compound & space group & system & functional & remark & result \\
\hline
zircon (ZrSiO4) & - & N-for-O substitution (N_O), charge 0, spin 1/2, about Cs symmetry, nucleus: O with 1 Si at 1.63 Å and 2 Zr at 2.13 to 2.29 Å, 2.83 Å from the atom with the most spin, mean of 2 alike & HSE06 & the sign means little, as η is near 1 & quadrupolar coupling constant χ of oxygen-17 -2.67 MHz; η_EFG 0.98 \\
IGZO (InGaZnO4) & #10 & Ga vacancy complexed with a Sn-for-Ga substitution (V_Ga–Sn_Ga), Ga and Zn ordered in rows, charge -1, spin 1/2, about C1 symmetry, nucleus: O with 2 Ga at 1.88 to 2.21 Å and 2 Zn at 1.98 to 1.99 Å, 2.55 Å from the atom with the most spin & r²SCAN on HSE06 geometries & this charge is never the stable one; the sign means little, as η is near 1 & quadrupolar coupling constant χ of oxygen-17 -3.10 MHz \\
m-hafnium oxide & - & N interstitial defect complexed with a F-for-O substitution (N_i–F_O), charge +1, spin 1/2, on the O site with 3 Hf at a mean 2.08 Å, about C1 symmetry, nucleus: O with 3 Hf at 2.04 to 2.14 Å, 2.5 Å from the atom with the most spin & PBEsol on HSE06 geometries & this charge is never the stable one; the sign means little, as η is near 1 & quadrupolar coupling constant χ of oxygen-17 0.49 MHz \\
α-alumina & #167 & Fe interstitial defect (Fe_i), charge +1, spin 3/2, about Ci symmetry, nucleus: O with 4 Al at 1.88 to 2.04 Å and 1 Fe at 2.06 Å, 2.06 Å from the atom with the most spin, mean of 4 alike & r²SCAN on HSE06 geometries & - & quadrupolar coupling constant χ of oxygen-17 1.52 MHz; site spin magnetisation (Voronoi-cell integration) 0.047 electrons \\
beta-Ga2O3 & C2/m & Ti on Ga's site next to a vacancy of Ga, charge 0, spin 1, on the Ga site with 4 O at a mean 1.84 Å and the Ga site with 4 O at a mean 1.84 Å, about C2h symmetry, nucleus: O with 4 Ga at 1.88 to 2.10 Å, 2.74 Å from the atom with the most spin, mean of 4 alike & r²SCAN on HSE06 geometries & - & quadrupolar coupling constant χ of oxygen-17 -2.16 MHz; site spin magnetisation (Voronoi-cell integration) 0.031 electrons \\
quartz (silica) & #154 & F interstitial defect complexed with a F-for-O substitution (F_i–F_O), charge -1, spin 1/2, about C1 symmetry, nucleus: O with 2 Si at 1.59 to 1.69 Å, 3.95 Å from the atom with the most spin & r²SCAN on HSE06 geometries & this charge is never the stable one & quadrupolar coupling constant χ of oxygen-17 -5.29 MHz; site spin magnetisation (Voronoi-cell integration) 0.009 electrons \\
wurtzite ZnO & P63mc & vacancy of Zn next to interstitial H, charge +1, spin 1, about Cs symmetry, nucleus: O with 3 Zn at 2.01 to 2.02 Å, with the most spin, mean of 2 alike & r²SCAN on HSE06 geometries & - & quadrupolar coupling constant χ of oxygen-17 -5.79 MHz; site spin magnetisation (Voronoi-cell integration) 0.514 electrons \\
tetragonal strontium titanate & - & H interstitial defect complexed with the Sr vacancy (H_i–V_Sr), charge 0, spin 1/2, about C1 symmetry, nucleus: O with 2 Ti at 1.88 to 1.98 Å and 3 Sr at 2.70 to 2.78 Å, 2.76 Å from the atom with the most spin & DD-PBE0 on HSE06 geometries & this charge is never the stable one; some of the distortion may be the host's own; the sign means little, as η is near 1 & quadrupolar coupling constant χ of oxygen-17 -1.07 MHz \\